Calculated properties

- SnGe₃ (P3m1, #156), shear strain of +3% between the [11̄00] and [0001] directions: PBE mean distance to the nearest neighbour 2.548 Å, shortest distance from Sn to its first shell of neighbours 2.622 Å, longest distance from Sn to its first shell of neighbours 2.694 Å
- VZr₄HfN₆ (Pm, #6): PBEsol magnetic moment 0.07 μB per atom
- chalcopyrite magnesium silicon nitride (I4̄2d, #122), under uniaxial strain of +1% in the [110] direction: PET-OMAD-S+D3(BJ) (machine-learned potential) volume 10.4 Å³ per atom
- NbTaSe₂S₂I₄, freestanding sheet, uniaxially strained in-plane by +0.75%, normal to a shortest lattice vector: HSE06@PBE calculated band gap 2.16 eV
- Mn2PtPd5 (P4/mmm), +0.8% biaxial strain in the (110) plane: PET-OMat-S (machine-learned potential) volume 15.2 Å³ per atom
- Na₂NCl (P6̄m2, #187): WC (remark: doubtful: it includes the strain energy of another functional's geometry) formation energy -0.85 eV per atom
- NbTa₂C₃ (Immm, #71): PBE lattice constant a 3.168 Å, lattice constant b 4.480 Å, lattice constant c 9.506 Å, density 12.08 g/cm³, mean distance to the nearest neighbour 2.234 Å, shortest distance from Ta to its first shell of neighbours 2.231 Å
- ZnAgZrC₂ (I4̄m2, #119), -1.6% (001) biaxial strain: PBE density of states within about 0.2 eV of the Fermi level 0.439 states/eV per atom, energy relative to the unstrained cell 5.983 meV/atom, mean in-plane stress, positive in tension -3.208 GPa
- 2H-aluminum monophosphide, under uniaxial strain of +2% in the [11̄00] direction: PBEsol energy relative to the unstrained cell 3.094 meV/atom, uniaxial stress, positive in tension 2.398 GPa
- MgAgZnSi (F-43m): PBEsol density of states within about 0.2 eV of the Fermi level 0.456 states/eV per atom, mean Fermi velocity 9.284 10⁵ m/s
- dicobalt germanide (P6₃/mmc, #194), at 16 GPa: PBEsol lattice constant a 3.873 Å, lattice constant c 4.811 Å, density 10.12 g/cm³, mean distance to the nearest neighbour 2.292 Å, mean distance from the Ge site to its 11 nearest neighbours 2.432 Å; vs experimental value: Co2Ge (NiAs type, P63/mmc) at ambient pressure: a = 3.92, c = 5 Å; Co2Ge (hexagonal, P63/mmc) at ambient pressure: density = 8.91 g/cm³ (theoretical)
- GeSi₇ (P4̄3m, #215), -1.2% (001) biaxial strain: PET-MAD-S 1.6 (machine-learned potential) volume 20.2 Å³ per atom
- Mo₂W₂BP (P2₁, #4): r2SCAN density of states within about 0.4 eV of the Fermi level 0.490 states/eV per atom
- ScSbSeTe₂, freestanding sheet, strained +4% along both in-plane axes: PBEsol electron effective mass 0.25 electron masses
- Be2RuPt (P4/mmm), at 4 GPa: PBEsol lowest optical phonon at the zone centre (negative if imaginary) 120.2 cm⁻¹
- LiZnH2 (P4/mmm): MACE-MPA-0 (machine-learned potential) formation energy -0.02 eV per atom
- cubic MoC (Fm-3m): PBE volume 10.4 Å³ per atom
- KSrNb2O6 (P4/mmm): LAK calculated band gap 0.00 eV
- TaZrC₂ (R3̄m, #166): PBEsol volume 11.8 Å³ per atom
- AlNi₂W (Fm3̄m, #225): PBE formation energy -0.15 eV per atom
- MnCdTe₂ (R3m, #160), under uniaxial strain of -0.75% in the [112̄0] direction: PBE (remark: not the ground state) volume 34.0 Å³ per atom
- ZrHf₅N₆ (C2/m, #12): PBEsol lattice constant a 5.513 Å, lattice constant b 9.554 Å, lattice constant c 5.510 Å, density 12.96 g/cm³, mean distance to the nearest neighbour 2.230 Å, β of the conventional cell 109.5 °
- Ti3Ni3Al2 (Pm), -1% uniaxial strain along [001]: PBEsol volume 13.2 Å³ per atom
- GaAl2As3 (Imm2), +3% biaxial strain in the (001) plane: PBEsol calculated smallest direct gap 0.941 eV